Simulation summary

With PBE+SOC, we obtain for MgCdZn2S4 [Pm, No. 6] an E_f of -0.93 eV per atom.
Calculations on La5ScO9 [R3, No. 146] with SevenNet-l3i5+D3(BJ) (machine-learned potential) yield an E_f of -3.50 eV per atom.
Calculations on Ta3NbC4 [C2/m, No. 12] with PBEsol yield an E_f of -0.67 eV per atom.
With MACE-MPA-0 (machine-learned potential), we obtain for Ta4CBr [P4mm, No. 99] an E_f of -0.09 eV per atom.
With PBE, we obtain for Ga3NPAs [P3m1, No. 156] (remark: doubtful: it includes the strain energy of another functional's geometry) an E_f of -0.13 eV per atom.
With rev-vdW-DF2, we obtain for MoSi2C3 [P3m1, No. 156] (remark: doubtful: it includes the strain energy of another functional's geometry) an E_f of 0.10 eV per atom.
Calculations on CsGaBrF2 [Imm2, No. 44] with PBEsol+D3(BJ) (remark: doubtful: it includes the strain energy of another functional's geometry) yield an E_f of -2.21 eV per atom.
Calculations on DyYMn2O6 [P3] with PBE+U yield an E_f of -3.07 eV per atom.
With PET-MAD-S 1.6 (machine-learned potential), we obtain for K2ZnF2Cl2 [I4/mmm] an E_f of -2.29 eV per atom.
Calculations on PdNiGe [P4/nmm, No. 129] with BLYP (remark: doubtful: it includes the strain energy of another functional's geometry) yield an E_f of -0.22 eV per atom.
With PBEsol, we obtain for LaLuO3 [C2/m, No. 12] an E_f of -3.51 eV per atom.
With PET-MAD-S 1.6 (machine-learned potential), we obtain for ZnZrN2 [Ima2, No. 46] an E_f of -0.71 eV per atom.
Calculations on PbSrTi2O6 [Amm2] with MACE-MPA-0 (machine-learned potential) yield an E_f of -2.88 eV per atom.
Calculations on GaB2As2Sb [P3m1, No. 156] with PBE yield an E_f of 0.16 eV per atom.
Calculations on ZnO [P63/mmc, No. 194] with LDA yield an E_f of -1.43 eV per atom. Experimentally, ZnO (zincite, P63mc) has a formation enthalpy of -348 kJ/mol (298 K).
Calculations on ScAlN2 [C2/m, No. 12] with PET-OMAD-S (machine-learned potential) yield an E_f of -1.62 eV per atom.